tetragonal Sc4CSn2 in I4/mmm, no. 139, Si replacing C (SiC), substitution level 1/5 by DFT-r2SCAN => substitutional energy 2.62 eV
tetragonal Ta5Mo3 in I4mm, no. 107, vanadium replacing Ta (site 1 of 4), substitution level 1/20 by DFT-PBEsol => substitutional energy 0.28 eV
orthorhombic AgBi3O4Br2 in Amm2, no. 38, Ge replacing Bi (GeBi) (site 2 of 3), substitution level 1/9 by r2SCAN+rVV10 => substitutional energy 0.82 eV
hexagonal CaLaPd4Ge2 in P-6m2, no. 187, Sn replacing Ge (SnGe), substitution level 1/8 by DFT-PBEsol => substitutional energy -0.02 eV
NiV2Se6 in C2/m, Hf substituting for V, 1 in 6 by rVV10 => substitutional energy -1.23 eV
cubic Hf2Pt in Fd-3m, no. 227, Sc replacing Hf (ScHf) (14-fold site), substitution level 1/16 by DFT-HSE06 (remark: doubtful: it includes the strain energy of another functional's geometry) => substitutional energy -0.29 eV
chalcopyrite CuBS2, O replacing S (OS), substitution level 1/16 by SOGGA (remark: doubtful: it includes the strain energy of another functional's geometry) => substitutional energy -1.53 eV
MnGaGe in P4/nmm, Co substituting for Mn, 1 in 8 by DFT (LDA) (remark: doubtful: it includes the strain energy of another functional's geometry) => substitutional energy -0.41 eV